First-principles data

Q: What does HSE06 on r2SCAN geometries give for an O atom (bonded to 1 In and 3 Zn; 3.65 Å from the defect) at interstitial H (charge -1; as a hydroxyl; nearest metals Zn at 2.5 Å, In at 2.6 Å, Zn at 2.9 Å, In at 2.9 Å and Zn at 3.4 Å) in amorphous In-Ga-Zn-O (In:Ga:Zn = 1:1:4) (remark: such values missed their lab check; a learned potential made the glass; metals trap two of the electrons, and in HSE06 such forms are almost never as stable as charge +1; includes a lasting rearrangement of the glass)?
A: The ¹⁷O quadrupole coupling C_Q (eQV_zz/h) is 1.47 MHz.

Task: estimate the r2SCAN with a full core hole result for an O atom (neighbours Ga at 1.84 Å (which has 5 O), Ga at 1.93 Å (5 O), Ga at 2.07 Å (5 O)) in amorphous In-Ga-O with In:Ga = 1:2 (non-defective cell, melt-quench realization 1, spectrum broadened by 1 eV, photon energies calibrated using the experimental ZnO peak) (remark: such values missed their lab check; a learned potential made the glass).
Answer: oxygen K-edge XAS onset (0.25 Mb cross-section threshold) 532.43 eV, O K-edge absorption centroid position in the 528–548 eV window 538.73 eV, O K-edge NEXAFS peak position (1st of 3) 534.3 eV, O K-edge absorption peak energy (2nd of 3 peaks) 537.2 eV and position of the 3rd of 3 oxygen K-edge X-ray absorption peaks 545.0 eV

Task: estimate the r2SCAN with a full core hole result for an O atom (neighbours Zn at 1.92 Å (which has 4 O), Zn at 2.06 Å (4 O), In at 2.13 Å (5 O), In at 2.37 Å (6 O); 2.03 Å from the defect) at an O vacancy (charge +2; the missing O was bonded to 1 In and 3 Zn; nearest metals Zn at 2.2 Å, In at 2.2 Å, Zn at 2.3 Å, Zn at 2.3 Å and In at 2.8 Å) in amorphous In-Ga-Zn-O (In:Ga:Zn = 5:1:3) (remark: such values missed their lab check; a learned potential made the glass).
Answer: oxygen K-edge absorption threshold shift ΔE relative to the same atom in the absence of the defect 0.44 eV and O K-edge absorption centroid shift relative to the same atom without the defect 0.27 eV

Q: What does PBEsol give for wurtzite Al₀.₆₇Sc₀.₃₃N co-doped with Ca (4.17% of cation sites) and Hf (4.17% of cation sites) (σ = 0, monodomain, single SQS configuration, Al₂₈Sc₁₆Hf₂Ca₂N₄₈) (remark: not checked against measurements)?
A: The piezoelectric constant e33 is 2.80 C/m2, the piezoelectric constant e31 is -0.75 C/m2, the piezoelectric constant e15 is -0.26 C/m2 and the clamped-film piezoelectric coefficient e31,f is -2.99 C/m2.

Q: What does PBEsol give for the band of the Si-O stretch of OH bonded to Si (the higher in wavenumber of 2 such; 3 modes per cell) at the reacting site after the step O-SiMe3* + Sn(NMe2)4 → O-Sn(NMe2)3* + SiMe3(NMe2) (earlier: SiMe3(NMe2) binds at O-H and loses NMe2 as HNMe2) on hydroxylated (101) face of α-cristobalite SiO₂ with 4.9 OH nm⁻² present as single silanols (cell covering 1.6 square nanometres) (remark: not checked against measurements; the product may have lower forms)?
A: The surface-normal component of the infrared intensity per cell is 200 km/mol.

Q: What does r2SCAN+rVV10 on rescaled r2SCAN geometries give for the bound Ar–vacancy pair, with the vacancy on the W site, in WC in P6̄m2 (Ar neighbors: 6 C + 7 W, incl. vacancy formation energy, μ(Ar) from Ar(g), μ(W) from elemental W) (remark: not checked against measurements)?
A: The E_sol (no ZPE) is 13.93 eV and the ZPE-corrected solution energy (ZPE from r2SCAN) is 13.98 eV.

Task: estimate the DD-PBE0 on HSE06 geometries result for Au incorporated on the Ga sublattice in zincblende GaAs (charge +1, spin 3/2, about C3v symmetry, nucleus: As with 4 Ga at 2.45 to 2.46 Å, 6.21 Å from the atom with the most spin, mean of 3 alike) (remark: the ground state is unsure; the isotropic part lacks core polarization).
Answer: A_iso(⁷⁵As) 11.0 MHz and b(⁷⁵As) (anisotropic hf term, A∥ = a + 2b) 4.38 MHz

Q: What does r2SCAN give for an O atom (bonded to 2 Ga and 2 Zn; 3.00 Å from the defect) at an O vacancy holding one H (charge +1; as H on metal; the missing O was bonded to 4 Zn; nearest metals Zn at 1.7 Å, Zn at 1.9 Å, Zn at 2.1 Å, Zn at 2.4 Å and Zn at 3.4 Å) in amorphous Ga-Zn oxide (Ga:Zn = 1:2) (remark: such values missed their lab check; a learned potential made the glass)?
A: The ¹⁷O quadrupole coupling C_Q (eQV_zz/h) is -3.69 MHz and the quadrupolar asymmetry parameter ηQ is 0.41.

Q: What does PBEsol ΔSCF on r2SCAN+rVV10 geometries give for a C atom (in C9H15Pt; bonded to H, 2 C and Pt; one of 4 alike) of the adsorbed product of the step Pt(MeCp)Me3 → C9H15Pt* + H* (Pt(MeCp)Me3 dissociates at a C-H bond of the ring's methyl) on Ru(0001) slab with an ordered (2×2) overlayer of O adatoms in threefold hcp positions (¼ monolayer) (adsorbate coverage of 0.99 per nm²) (remark: not checked against measurements; the product may have lower forms)?
A: The core-level C 1s binding-energy shift (relative to C bonded to H, 2 C and Pt in gaseous Pt(MeCp)Me3, C-C 1.43 Å, C-Pt 2.33 Å, after adding the adsorbate-free surface's work function) is -0.20 eV.

Q: What does HSE06 on r2SCAN geometries give for an In atom (bonded to 5 O; 2.75 Å from the defect) at interstitial H (charge +1; as a hydroxyl; nearest metals Zn at 2.3 Å, Zn at 2.5 Å, In at 2.7 Å, In at 2.7 Å and In at 2.7 Å) in amorphous In-Zn-O with In:Zn = 1:2 (remark: such values missed their lab check, which had only other elements; a learned potential made the glass; the sign means little, as η is near 1)?
A: The ¹¹⁵In NMR quadrupolar coupling parameter C_Q is -175 MHz.

Q: What does HSE06 on r2SCAN geometries give for an O atom (neighbours Zn at 1.91 Å (which has 4 O), Zn at 1.98 Å (4 O), Zn at 2.01 Å (4 O), Zn at 2.20 Å (4 O); 2.67 Å from the defect) at interstitial H (charge -1; as H on metal; nearest metals Zn at 1.6 Å, Zn at 2.4 Å, Zn at 2.4 Å, Zn at 2.7 Å and Zn at 3.2 Å) in amorphous In-Zn-O with In:Zn = 1:3 (remark: such values missed their lab check; a learned potential made the glass; usually not the lowest form at this charge; includes a lasting rearrangement of the glass)?
A: The ¹⁷O quadrupole coupling C_Q (eQV_zz/h) is -2.06 MHz and the quadrupolar asymmetry parameter ηQ is 0.25.

Task: estimate the r2SCAN result for W incorporated on the Hf sublattice next to a H interstitial in ordered Hf₀.₅Zr₀.₅O₂ in Pc (polar o-phase, Hf/Zr on alternating (001) planes, q = 0, defect point group C1).
Answer: H–W bond length at the defect 1.661 Å and total spin magnetic moment 1 Bohr magnetons

Q: What does r2SCAN give for Rh incorporated on the La sublattice in rhombohedral perovskite LaAlO₃ (remark: the spin is unsure)?
A: The local magnetic moment on the Rh atom in charge state -1, within its PAW sphere is 0.82 Bohr magnetons, the local magnetic moment on the Rh atom in charge state -2, within its PAW sphere is 1.76 Bohr magnetons and the local magnetic moment on the Rh atom in charge state -3, within its PAW sphere is 1.01 Bohr magnetons.

Q: What does r2SCAN with semicore states give for an O atom (bonded to 1 In, 1 Ga and 1 Zn at 1.86 to 2.20 Å) in amorphous In-Ga-Zn-O (In:Ga:Zn = 1:4:1) (melt-quench model no. 3, without defects) (remark: such values missed their lab check; a learned potential made the glass; the sign means little, as η is near 1)?
A: The ¹⁷O quadrupole coupling C_Q (eQV_zz/h) is 5.06 MHz.

Q: What does ωB97X-D3(BJ) give for the gas-phase protolysis IrCl(CO)3 + CH3CH(CH3)OH → Ir(CH3CH(CH3)O)(CO)3 + HCl?
A: The reacting Ir-Cl bond length in reactant 1 is 2.33 Å, the Ir-Cl Mayer BO (reacting bond, reactant 1) is 0.75, the first reactant's Hirshfeld charge on iridium is 0.00 e, the r(H-O) for the reacting bond of reactant 2 is 0.96 Å and the Mayer bond order (MBO) of the reactive H–O bond in the second reactant is 0.98.

Q: What does r2SCAN-D4/SMD//B3LYP-D4 with no outer waters give for the aqueous equilibrium [Y(H2O)8]³⁺ + C2H4O7P2⁴⁻ ⇌ [Y(C2H4O7P2)(H2O)4]⁻ + 4 H2O (ligand, in any protonation state: 1-hydroxyethane-1,1-diphosphonate) (remark: the same calculation in ωB97M-V/SMD missed its lab check; the method's mean absolute error on like measurements is 10.1 log units)?
A: The binding constant expressed as log10 K at 25 °C is 34.9.